DFT results

According to HSE06-D3//r²SCAN+rVV10, SiH(NMe2)3 adsorbed on dried amorphous SiO2, with strained, exposed Si and 1.4 free OH per nm² (adsorbed as the whole molecule, 0.69 per square nanometre) (remark: the same calculation in r2SCAN+rVV10 missed its lab check; one small patch, and a learned potential made the glass; the surface is metastable, as it has a lower form; at best metastable, as a reacted form is lower in r2SCAN+rVV10) has an adsorption energy E_ads (negative = exothermic) of -1.75 eV.

According to r²SCAN+rVV10, an m-HfO2 (001) slab in vacuum (P21/c, 4 cation layers) (no adsorbates) (remark: not checked against measurements; the k-mesh can miss a band edge) has an E_vac − E_CBM(bulk) averaged over both faces of 3.25 eV.

According to LAK on r²SCAN geometries, an O atom (bonded to 2 In and 2 Zn at 1.92 to 2.18 Å) in non-crystalline In–Ga–Zn oxide with [In]:[Ga]:[Zn] = 3:1:2 (quenched structure 5, no defects) (remark: such values missed their lab check; a learned potential made the glass) has a ¹⁷O C_Q of -0.74 MHz.

According to ωB97M-V//ωB97X-D3(BJ), gaseous ZnEt(OiPr) (name: ethyl(isopropoxo)zinc) has an O 2p weight in the hole orbital created by vertical ionization of 75 %, a C 2p weight in the hole orbital created by vertical ionization of 16 % and a root-mean-square (RMS) radius of the orbital from which the electron is removed in vertical ionization of 1.4 Å.